| compound | system | method | remark | result |
|---|---|---|---|---|
| Cl-terminated Si(100)-(2×1), one Cl per surface dimer atom | reaction RuO4 → RuO3* + O* (opening one of the surface's Si-Si bonds, with one of its O inserted into a bond of the surface), 1.18 nm² cell | rev-vdW-DF2//r2SCAN+rVV10 | not checked against measurements; a structure isn't fully relaxed; the product isn't quite the equation's | ΔE, separated reactants → adsorbed products -3.48 eV |
| amorphous HfO<sub>2</sub> with 6.7 OH/nm² | reaction HfCl4 → HfCl4* (between the inhibitors) at a full inhibitor layer of pinacolborane (bound by HBpin + H* → BC6H12O2* + H2; 3.3 per nm²), less one molecule per cell,, 1.19 nm² cell | ωB97M-V//r2SCAN+rVV10 | not checked against measurements; one patch of a glass that a learned potential made | ΔE, separated reactants → adsorbed products -2.15 eV |
| clean Mo(110) surface | reaction AlCl3 → AlCl* + Cl* + Cl* (in which further bonds part too), 1.12 nm² cell | r2SCAN+rVV10 | not checked against measurements; other bonds change too | ΔE, separated reactants → adsorbed products -3.89 eV |
| clean W(110) surface | reaction MoOCl4 → MoOCl3* + Cl* at a full inhibitor layer of butanethiol (bound by BuSH → C4H9S* + ½ H2; 6.1 per nm²), less one molecule per cell,, 1.48 nm² cell | rev-vdW-DF2//r2SCAN+rVV10 | not checked against measurements; other bonds change too; the inhibitors move aside, over an unknown barrier; the reference layer relaxed to a lower form | ΔE, separated reactants → adsorbed products -3.90 eV |
| F-terminated amorphous SiO<sub>2</sub> (4.1 F nm⁻²) | reaction MoOCl4 → MoOCl3* + Cl* (opening one of the surface's Si-O bonds), 1.45 nm² cell | ωB97M-V//r2SCAN+rVV10 | not checked against measurements; one patch of a glass that a learned potential made; the slab has a lower form | ΔE, separated reactants → adsorbed products -0.56 eV |
| bare noncrystalline Al<sub>2</sub>O<sub>3</sub> | reaction Hf(OtBu)4 → Hf(OtBu)3* + OtBu* (Hf(OtBu)4 = tetrakis(tert-butoxo)hafnium), 1.11 nm² cell | rev-vdW-DF2//r2SCAN+rVV10 | not checked against measurements; one patch of a glass that a learned potential made | ΔE, separated reactants → adsorbed products -4.29 eV |
| clean Cu(100) surface | reaction MoCl5 → MoCl4* + Cl* at a full inhibitor layer of (dimethylamino)trimethylsilane (bound by SiMe3(NMe2) → SiC5H14N* + ½ H2; 2.0 per nm²), 1.01 nm² cell | optB88-vdW//r2SCAN+rVV10 | not checked against measurements | ΔE, separated reactants → adsorbed products -2.27 eV |
| amorphous MoO3 with 4.1 OH per nm² (a model of molybdenum's native oxide) | reaction O-H* + Hf(NMe2)4 → O-Hf(NMe2)3* + HNMe2 (Hf(NMe2)4 = tetrakis(dimethylamido)hafnium) at a full inhibitor layer of butylphosphonic acid (bound by BuPO3H2 + OH* → PC4H10O3* + H2O; 3.4 per nm²), less one molecule per cell,, 1.46 nm² cell | rev-vdW-DF2//r2SCAN+rVV10 | not checked against measurements; a structure isn't fully relaxed; its electronic state is in doubt; one patch of a glass that a learned potential made; the reference layer relaxed to a lower form | ΔE, separated reactants → adsorbed products -1.55 eV |
| clean Co(0001) surface | reaction CoCp(CO)2 → Co(C5H5)(CO)* + CO* (CoCp(CO)2 = dicarbonyl(cyclopentadienyl)cobalt) at a full inhibitor layer of aniline (bound by aniline → C6H6N* + ½ H2; 2.0 per nm²), less one molecule per cell,, 1.47 nm² cell | r2SCAN+rVV10 | not checked against measurements | ΔE, separated reactants → adsorbed products -3.32 eV |
| bare Pt(111) | reaction C4H9S* → C4H8 + SH* at a full inhibitor layer of butanethiol (bound by BuSH → C4H9S* + ½ H2; 5.4 per nm²), 1.67 nm² cell | r2SCAN+rVV10 | this method missed its lab check on layers' densities and losses; the reference surface relaxed to a lower form | reaction energy including product desorption 1.25 eV |
| pristine cubic TaN(100), distorted | reaction hexyne → C6H9* + H* (by C-H scission, with the H going to the surface's N; hexyne = 3-hexyne), 1.54 nm² cell | RPBE//r2SCAN+rVV10 | not checked against measurements; a structure isn't fully relaxed; its electronic state is in doubt; other bonds change too; the ideal slab's distortion is peculiar to this cell | ΔE, separated reactants → adsorbed products -0.56 eV |
| AlN(0001) with θ(NH<sub>2</sub>) = 0.75 and θ(NH<sub>3</sub>) = 0.25 on top-layer Al, holding the chemisorbed fragment from N-H* + MoO<sub>2</sub>Br<sub>2</sub> → N-MoO<sub>2</sub>Br* + HBr | reaction MoO2Br* + H2 → MoHO2* + HBr, 1.00 nm² cell | HSE06-D3(BJ)//r2SCAN+rVV10 | not checked against measurements; the polar slab has an unscreened field; the precursor's own reaction is doubtful | reaction energy between isolated reactants and isolated products 1.45 eV |